Computed values

Within r²SCAN, Al2GeSe [I-42d] (at 4 GPa) is found to have a compression modulus of 80 GPa. Within MACE-MPA-0 (machine-learned potential), Pb6SnSSe6 [R3m] is found to have a compression modulus of 45 GPa. Within MACE-MPA-0 (machine-learned potential), Li2BaGeSTeSe2 [Cm] is found to have a compression modulus of 28 GPa. Ba2ZrTiN4 [P4mm] was studied in r²SCAN, where its compression modulus equals 108 GPa. Within PET-OMat-S (machine-learned potential), Sc2MnAgC [P4/mmm] (remark: not the ground state) is found to have a compression modulus of 96 GPa. ScPd2Ga [Cmcm] was studied in GGA-PBEsol, where its compression modulus equals 138 GPa. Experimentally, Ni3Al (L1_2, Pm-3m) has a bulk modulus of 179.3 GPa. D022-type Ni3Al was studied in PET-OMat-S (machine-learned potential), where its compression modulus equals 181 GPa. Within PET-OMAD-S (machine-learned potential), B5AlP5As [P3m1] is found to have a compression modulus of 134 GPa. Within PET-OMat-S (machine-learned potential), TaTi5O12 [C2/m] is found to have a compression modulus of 209 GPa. Co2Pt5Ni5 [C2/m] was studied in SevenNet-0 (machine-learned potential), where its compression modulus equals 227 GPa. Within rVV10, C8H4I2O2 [C2/c] is found to have a compression modulus of 15 GPa. Within PET-OMat-S (machine-learned potential), ScInAl2N4 [P3m1] is found to have a compression modulus of 152 GPa. Within SevenNet-l3i5 (machine-learned potential), OsSbP [Pmn21] is found to have a compression modulus of 155 GPa. Cd2GeS4 [I-42m] was studied in GGA-PBEsol, where its compression modulus equals 33 GPa. Ni2TaAl [P4/mmm] was studied in r²SCAN, where its compression modulus equals 200 GPa. Within PET-MAD-S 1.6 (machine-learned potential), InYS2 [Cmme] is found to have a compression modulus of 48 GPa. Within GGA-PBEsol, HfTiBr6 [Fm-3m] (remark: not the ground state) is found to have a compression modulus of 37 GPa. Within r²SCAN, TiNbSb [Pnma] is found to have a compression modulus of 135 GPa. SrNiZnSi [R3m] was studied in SevenNet-l3i5 (machine-learned potential), where its compression modulus equals 64 GPa. HgMnSeTe [P3m1] was studied in SevenNet-0 (machine-learned potential), where its compression modulus equals 43 GPa. Sc4PtPd2Zn [R-3m] was studied in GGA-PBEsol, where its compression modulus equals 118 GPa. Hf2Sn [I4/mmm] was studied in HSE06, where its compression modulus equals 119 GPa. Al7As3Sb4 [R3] was studied in PET-MAD-S 1.6 (machine-learned potential), where its compression modulus equals 57 GPa. TaRh [P4/nmm] was studied in vdW-DF3-opt1, where its compression modulus equals 232 GPa. Mn4C2PSe [P-6m2] was studied in MACE-MPA-0 (machine-learned potential), where its compression modulus equals 89 GPa. Within r²SCAN, MnFe8Pt3Pd4 [P4mm] is found to have a compression modulus of 182 GPa. YAgSe2 [R-3m] was studied in SevenNet-0 (machine-learned potential), where its compression modulus equals 58 GPa. Zr2Co2Cu [Immm] was studied in PET-OMat-S (machine-learned potential), where its compression modulus equals 144 GPa. PbTa2O6 [P4/mmm] was studied in r²SCAN, where its compression modulus equals 220 GPa. Within r²SCAN, Sc5AsTe4 [Immm] is found to have a compression modulus of 69 GPa. Within SevenNet-l3i5 (machine-learned potential), Sc3RuRh2Ga3 [P-62m] is found to have a compression modulus of 134 GPa. Within SevenNet-0 (machine-learned potential), OsSn2 [Fmmm] is found to have a compression modulus of 114 GPa.